Computed values

According to optPBE-vdW, a (010)-oriented surface of LaPTe [#62] (6.0 Å thick) has a work function Φ of 4.26 eV.

According to MACE-MPA-0 (machine-learned potential), a (11-20)-oriented surface of Mo2AlC [#160] (6.0 Å thick) has a surface formation energy of 2.47 J/m^2.

According to r2SCAN+SOC, a (11-20)-oriented surface of NbPtCu [#187] (10.8 Å thick) has an electronic density of states near the Fermi level (within about 0.2 eV) of 0.792 states/eV per atom.

According to LDA, Rh2Al2Si [#164] has a computed band-gap energy of 0.00 eV.

At the PBEsol level, a (110)-oriented surface of inverse Heusler Fe2CoSi [#216] (5.9 Å thick) shows a net magnetization of 1.31 μ_B/atom.

According to AM05, neutral v_Ca (14-fold site) in Ca4Bi2O [#139] (35-atom simulation cell, with respect to the elemental phases) (remark: doubtful: it includes the strain energy of another functional's geometry) has a formation energy E_f of 3.32 eV.

At the r2SCAN level, a (11-20)-oriented surface of RbWCl6 [#166] (14.2 Å thick) shows a surface formation energy of 0.06 J/m^2.

According to r2SCAN+SOC, Ga substituting for In (site 4 of 4) in In4Au3SnBi [P3m1] (1 in 16) (remark: doubtful: it includes the strain energy of another functional's geometry) has a substitution energy E_sub of 0.31 eV.

According to r2SCAN, H_O in rhombohedral CdSnO3 (1 out of 24) has a lattice parameter a of 5.487 Å, a c-axis length of 15.04 Å, a mean distance between the dopant and its 3 nearest neighbours of 2.207 Å and a change in cell volume per atom of 1.090 %.

According to HSE06+D3(BJ), Ge_Sb (next to 6 Se) in Sb2Se2Te [#160] (1 out of 14) has a computed largest energy gap near the Fermi level of 0.673 eV and a computed energy gap between occupied and unoccupied states of 0.000 eV.

At the r2SCAN+SOC level, a (110)-oriented surface of La3Pt2Si4 [#12] (7.8 Å thick) shows an electronic density of states near the Fermi level (within about 0.2 eV) of 0.586 states/eV per atom.

At the r2SCAN level, a (010)-oriented surface of BaCuBiTe3 [#11] (13.2 Å thick) shows a surface formation energy of 0.36 J/m^2.

At the HLE17 level, neutral v_Se in CuAsSe [#62] (24-atom supercell) shows an electronic density of states near the Fermi level (within about 0.4 eV) of 0.124 states/eV per atom.

According to SevenNet-l3i5 (machine-learned potential), Li2PbGeSe4 [I-42m] has a min. optical phonon freq. at Γ (imag. as negative) of 14.17 1/cm.

According to LDA, a neutral Ni vacancy in ScCo2NiC [P4/mmm] (30-atom cell, from the pure elements) (remark: doubtful: it includes the strain energy of another functional's geometry) has a formation energy E_f of 0.91 eV.

According to MS2, a (100)-oriented surface of CsLiCl2 [#129] (12.1 Å thick) has an E_vac − E_VBM of 6.37 eV.

According to vdW-DF3-opt1, a (100)-oriented surface of ZrCoBC [#129] (10.1 Å thick) has an electronic density of states near the Fermi level (within about 0.2 eV) of 0.500 states/eV per atom.

At the PBEsol level, In_Ag (site 1 of 3) in SrAg6As2 [#123] (1 out of 24) shows an electronic density of states near the Fermi level (within about 0.4 eV) of 0.331 states/eV per atom.

According to PBEsol, a neutral Sr vacancy in Sr2Au4AgSn3 [P-4m2] (30-atom cell) has an electronic density of states near the Fermi level (within about 0.4 eV) of 0.405 states/eV per atom.

According to r2SCAN-L, a neutral Ag vacancy (next to 10 Ag and 2 Ga) in Ag8Ga [I4/mmm] (27-atom cell, Ga-rich) (remark: doubtful: it includes the strain energy of another functional's geometry) has a formation energy E_f of 0.51 eV.

At the HSE06 level, neutral v_Hg (site 1 of 3) in Hg3Zn5S8 [#6] (32-atom supercell) (remark: doubtful: the moment doesn't fit the electron count, so bands are partly filled on this k-mesh) shows a computed largest energy gap near the Fermi level of 1.525 eV, a computed energy gap between occupied and unoccupied states of 0.000 eV, a net spin magnetisation per cell of 1 μ_B and a maximum site-projected spin moment of 0.357 μ_B.

At the HSE06 level, a (001)-oriented surface of AgNO3 [#18] (10.2 Å thick) shows a surface formation energy of 0.16 J/m^2.

According to WC, Ca2Hf3ZrIr4 [#21] has a computed band-gap energy of 0.00 eV.

According to r2SCAN+D3(BJ), Pd3Nb6S17Br [#8] has a lattice parameter a of 11.97 Å, a b of 9.876 Å and a c-axis length of 10.07 Å.